DFT results

compound, symmetry, system, method, remark, result
adsorbate-free Ru(0001), -, "N atom (bonded to 2 C and Hf, and to Ru of the surface; one of 3 alike) of intact adsorbed Hf(NMe2)4, coverage 0.99 per nm²", RPBE ΔSCF on r²SCAN+rVV10 geometries, "its lab check passed, but had no case like this", nitrogen 1s electron binding energy below the Fermi level after calibration against a single experimental peak 398.70 eV
reaction Mo(PhEt)2* → Mo(PhEt)* + PhEt* on Mo(110), -, PhEt: ethylbenzene, RPBE//rev-vdW-DF2, this method puts whole depositions too far uphill, reaction energy with each species adsorbed separately -2.56 eV
gaseous ZnMe(CH2SiMe3), -, name: methyl(trimethylsilylmethyl)zinc, B2GP-PLYP-D3(BJ)//ωB97X-D3(BJ), not checked against measurements; more diffuse functions might bind the anion more; the ion is at best metastable, EA (adiabatic) -0.37 eV; anion vertical detachment energy 0.15 eV
"(Be, Ti)-codoped w-GaN with Be on 4.17% and Ti on 4.17% of cation sites", -, "stress-free, one quasi-random Ga44Be2Ti2N48 cell", r2SCAN meta-GGA, the same calculation in r2SCAN+rVV10 missed its lab check, ε∞ (E ⊥ c) 5.48; high-frequency relative permittivity ε∞ along c 5.67
amorphous In-Ga-Zn oxide (In:Ga:Zn = 3:1:1), -, "O atom (neighbours Zn at 1.89 Å (which has 3 O), Zn at 1.97 Å (4 O), Zn at 2.04 Å (4 O), Zn at 2.12 Å (4 O); 3.14 Å from the defect) at an O vacancy (charge +2; the missing O was bonded to 1 In and 3 Zn; nearest metals Zn at 2.2 Å, Zn at 2.6 Å, In at 2.7 Å, Zn at 2.7 Å and Zn at 3.3 Å)", r²SCAN with a full core hole, such values missed their lab check; a learned potential made the glass, O K-edge absorption onset shift relative to the same atom without the defect -0.22 eV; O K-edge XAS spectral centroid relative to that of the same atom in the absence of the defect 0.11 eV
the 180° domain wall on (010) in polar orthorhombic (Pca21) ZrO2, -, "with the tetragonal pattern reversed and the polar layers shifted by half a cell, at -1% biaxial strain across the polar axis", GGA-PBEsol, not checked against measurements, ΔP across the domain wall with O confined to its cation tetrahedron 115.4 μC/cm²
conversion of aqueous [Zn(C2H7NO)(H2O)4]²⁺ to [Zn(C2H7NO)(OH)(H2O)]⁺ and H⁺ accompanied by loss of 2 H2O molecules, -, "ligand, in any protonation state: ethanolamine", PBE0-D3(BJ)/SMD//B3LYP-D4 with no outer waters and a literature proton hydration energy, the same calculation in ωB97M-V/SMD missed its lab check; the method's mean absolute error on like measurements is 4.1 log units, pK_a at 25 °C 8.9
C, #227, "single vacancy, net spin 3 μB at charge -1 and 2 μB at charge -2", HSE06 hybrid DFT, "from an extrapolated curve; such barriers missed their lab check, and real ones can be far lower", "classical activation energy for electron capture at charge -1, from the CC diagram 0.43 eV"